First-principles data

[DFT-PBEsol] InAlTe3 (P21/c), (010) surface, 16.2 Å film: surface energy = 0.21 J/m²
[SCAN] monoclinic SiGe2N4 (P21/m), (010) surface plane, 4.5 Å film (remark: doubtful: it includes the strain energy of another functional's geometry): surface energy = 2.62 J/m²
[SevenNet-0 (machine-learned potential)] trigonal ZrGe2O6 (P-31m), (11-20) surface plane, 9.8 Å film: surface energy = 1.05 J/m²
[HSE12] hexagonal ordered Hf0.5Ti0.5N (P63/mmc), (11-20) surface plane, 6.1 Å film (remark: doubtful: it includes the strain energy of another functional's geometry): surface energy = 2.71 J/m²
[DFT-HSE06] monoclinic Ba2Ca3Ag2 intermetallic (C2/m), (110) surface plane, 8.4 Å film (remark: doubtful: it includes the strain energy of another functional's geometry): surface energy = 0.46 J/m²
[DFT-PBEsol] hexagonal LaRhGa intermetallic (P63/mmc), (11-20) surface plane, 6.5 Å film (remark: doubtful: the cell's symmetry or starting geometry may have kept it from a lower structure): surface energy = 1.37 J/m²
[HSE12s] NiAs-type niobium monosulfide, (10-10) surface plane, 11.3 Å film (remark: doubtful: it includes the strain energy of another functional's geometry): surface energy = 0.84 J/m²
[HSE03] tetragonal titanium aluminum nitride TiAl3N4 (I4/mmm), (100) surface plane, 4.1 Å film (remark: doubtful: it includes the strain energy of another functional's geometry): surface energy = 1.46 J/m²
[PET-OMAD-S (machine-learned potential)] tetragonal YHf4Ru5 intermetallic (P4/mmm), (110) surface plane, 4.6 Å film: surface energy = 1.99 J/m²
[SG4] tetragonal Nb6VPd intermetallic (I4/mmm), (100) surface plane, 6.9 Å film (remark: doubtful: it includes the strain energy of another functional's geometry): surface energy = 2.48 J/m²
[vdW-DF3-opt2] tetragonal AgCu3 intermetallic (P4/nmm), (101) surface plane, 8.0 Å film (remark: doubtful: it includes the strain energy of another functional's geometry): surface energy = 1.61 J/m²
[MACE-MPA-0 (machine-learned potential)] orthorhombic HgZnSeTe (Pmn21), (010) surface plane, 8.7 Å film: surface energy = 0.07 J/m²
[DFT (LDA)] tetragonal ordered Sr0.5Ca0.5Ag (P4/mmm), (110) surface plane, 5.3 Å film (remark: doubtful: it includes the strain energy of another functional's geometry): surface energy = 0.77 J/m²
[DFT-HSE06] Ti3Au5 (P4/mmm), (110) surface, 12.0 Å film (remark: doubtful: it includes the strain energy of another functional's geometry): surface energy = 1.24 J/m²
[DFT-r2SCAN] CuGe2As3 (Cc), (010) surface, 11.9 Å film: surface energy = 0.73 J/m²
[HSEsol] hexagonal hafnium telluride HfTe (P-6m2), (11-20) surface plane, 9.2 Å film (remark: doubtful: it includes the strain energy of another functional's geometry): surface energy = 1.29 J/m²
[LDA+SOC] rhombohedral beryllium mercury sulfide BeHgS2 (R3m), (11-20) surface plane, 7.5 Å film (remark: doubtful: it includes the strain energy of another functional's geometry): surface energy = 0.30 J/m²
[HISS] hexagonal CoNiCu2 intermetallic (P-6m2), (11-20) surface plane, 3.7 Å film (remark: doubtful: it includes the strain energy of another functional's geometry): surface energy = 1.19 J/m²
[DFT-PBEsol] K2PdF3Br (Amm2), (010) surface, 19.8 Å film: surface energy = 0.37 J/m²
[DFT-PBEsol] orthorhombic hafnium nickel carbide Hf2NiC (Cmcm), (110) surface plane, 16.4 Å film: surface energy = 2.75 J/m²
[DFT-HSE06] rhombohedral Ba2Pd6GeAs (R-3m), (11-20) surface plane, 6.7 Å film (remark: doubtful: it includes the strain energy of another functional's geometry): surface energy = 0.85 J/m²
[DFT-PBEsol] orthorhombic copper bismuth sulfide CuBiS2 (Fdd2), (100) surface plane, 5.7 Å film: surface energy = 0.46 J/m²
[vdW-DF-cx] rhombohedral Mg4NiAu2 intermetallic (R-3m), (10-10) surface plane, 3.9 Å film (remark: doubtful: it includes the strain energy of another functional's geometry): surface energy = 1.37 J/m²
[DFT-HSE06] ScCuSe2 (C2/m), (100) surface, 12.5 Å film: surface energy = 0.26 J/m²
[PET-OMAD-S (machine-learned potential)] InSn2Te3 (P-3m1), (11-20) surface, 6.6 Å film: surface energy = 0.45 J/m²
[DFT-r2SCAN] rhombohedral ordered Ba0.5Sr0.5Te (R-3m), (11-20) surface plane, 9.6 Å film: surface energy = 0.58 J/m²
[optB86b-vdW] Mg2TaN3 (Cmc21), (100) surface, 10.1 Å film (remark: doubtful: it includes the strain energy of another functional's geometry): surface energy = 1.44 J/m²
[DFT-PBEsol] tetragonal InAl4PSb4 (I-4), (100) surface plane, 19.2 Å film: surface energy = 0.90 J/m²
[DFT-PBEsol] η-Ti3N2, (11-20) surface plane, 7.5 Å film: surface energy = 2.88 J/m²
[DFT-r2SCAN] trigonal BaGeOsO6 (P312), (11-20) surface plane, 5.2 Å film: surface energy = 0.35 J/m²
[DFT-r2SCAN] tetragonal Pt2NiZn intermetallic (I4/mmm), (100) surface plane, 7.8 Å film: surface energy = 2.00 J/m²
[PET-MAD-S 1.6+D3(BJ) (machine-learned potential)] Al2O3 (C2/c), (010) surface, 11.5 Å film: surface energy = 1.98 J/m²; vs experiment: Al2O3 (phase not stated): mean surface energy 0.905 J/m² (polycrystal)